Within r2SCAN, CaNi₄Si (#65) is found to have a volume per atom of 13 Å³ per atom.

SrSc₂O₄ (#63) was studied in r2SCAN+rVV10, where its ΔHf equals -3.7 eV atom⁻¹.

Within HSE06, Ga₂MoO₆ (#136) is found to have a theoretical band gap of 2.0 eV.

black dioptase (CuSiO₃) was studied in r2SCAN, where its bulk modulus B0 equals 89 GPa.

Within r2SCAN, Sc4Pt3Cu (Pm) is found to have a shear elastic modulus of 36 GPa and a Young's modulus of elasticity of 99 GPa.

BaNb₇O₉ (#123) was studied in r2SCAN, where its bulk modulus B0 equals 216 GPa.

Within the study of adsorption in HSE06+D4 (starting from r2SCAN's structures), the (012) surface plane of Ti₃WMo₂B₄ (#6) is found to have an E_ads of CO (HSE06+D4) of -2.786 eV.

Mg2CdTe3 (Cmc21) was studied in r2SCAN, where its shear elastic modulus equals 13 GPa and its Young's modulus of elasticity equals 36 GPa.

Within r2SCAN, calcite-type GaBO₃ (#167) is found to have a ΔHf of -2.3 eV atom⁻¹.

Nb₄FeSi (#124) was studied in r2SCAN+rVV10, where its bulk modulus B0 equals 191 GPa.

Within r2SCAN, Hf₂Zr₃Ti (#187) is found to have a mass per unit volume of 8.50 g/cm³, an E_hull (compound itself excluded from the hull) of 73 meV/atom, a cohesive energy of the solid of 5.72 eV atom⁻¹ and a DOS at the Fermi level of 0.73 per eV per atom.

Within r2SCAN, Ni19Ge12 (C2) is found to have a magnetic moment of 0.0 μB per atom.

Within r2SCAN, the (011) surface plane of LiAlSe₂ (#33) is found to have a surface energy σ of 0.5 J m-2.

NbMoB (#63) (face: (0 1 0)) was studied in a learned potential, on slabs that it relaxed and DFT didn't, where its average surface energy of the equilibrium crystal shape from slabs relaxed with a machine-learned potential rather than DFT equals 3.68 J m-2, its relative area of the predominant {hkl} family on the equilibrium crystal shape (ECS), from MLIP-optimized slabs without DFT reoptimization equals 26 %, its flatness of the equilibrium crystal shape from slabs relaxed with a machine-learning potential rather than DFT equals 1.01, its equilibrium morphology elongation (slabs optimised with an ML potential, not with DFT) equals 1.01, its Wulff shape sphericity (MLIP-relaxed slabs, no DFT relaxation) equals 0.97 and its area fraction of {010} facets in the Wulff shape (MLIP-relaxed slabs, no DFT relaxation) equals 3 %.

Within r2SCAN, Os₅ZnSi₄ (#123) is found to have a volume per atom of 13 Å³ per atom.

The (211) surface plane of Ta₂WRe (#225) was studied in r2SCAN, where its workfunction equals 4.1 eV.